Calculated properties

When HCl(aq) + Al(OH)2(NHAlCl2(H2O))(H2O)(aq) → Al(OH)2(NH2)(H2O)(aq) + AlCl3(H2O)(aq) (1 mol dm⁻³ in pure water, undissociated forms, no explicit solvent) is calculated with r²SCAN-D4/SMD//B3LYP-D4 (remark: checked against only a few measurements), the Gibbs energy of reaction at 25 °C is -50.9 kJ/mol.
We ran r2SCAN meta-GGA on C at the Ir/β-Si3N4 coincidence phase boundary, (111) plane of Ir against (0001) plane of β-Si3N4 (site of lowest segregation energy, one solute atom per 1.60 nm², near-coincidence match of 25:3 surface cells, in-plane rotation 30°, misfit accommodated by straining Si3N4 3.2% and 3.2%) (remark: an idealized interface, with no sites tried inside the Si3N4) and found that its Bader charge of the C solute is 0.45 e and its Voronoi volume of the C solute is 10.8 Å³.
We ran LDA + Landauer transport on the Co-doped Σ5 (001) twist grain boundary of fcc Ir (substitutional solute on the Ir site, 1.35 atoms nm⁻²) (remark: the same calculation in r2SCAN missed its lab check on pure metals' clean boundaries; what a magnetic solute adds depends strongly on the functional; the functionals differ on the solute's moment; may not be converged) and found that its specific resistance of one spin channel alone (spin up) is 1.23 fΩ m² and its specific resistance of one spin channel alone (spin down) is 1.21 fΩ m².
We ran harmonic transition-state theory on rev-vdW-DF2 on the surface reaction MoOF4_ads → MoOF3_ads + F_ads on Mo(110) with 14.3 × 10¹⁴ cm⁻² of preadsorbed Zn (supercell area of 1.12 nm²) (remark: this method missed its lab check on clean surfaces' barriers; DFT didn't follow the whole path; may be too fast, as any rise to the separated fragments isn't counted) and found that its log10 of the forward rate constant in s⁻¹ (200 °C) is 5.7, its log10 of the forward rate constant in s⁻¹ (300 °C) is 7.0, its log10 of the forward rate constant in s⁻¹ (400 °C) is 7.9 and its log10 of the reaction probability per collision from the gas (300 °C) is 0.0.